Computed values

copper(II) hexafluorozirconate (CuZrF$_{6}$) (C2/m), (001) facet, 8.3 Å film by r²SCAN -> CBM depth below vacuum 7.18 eV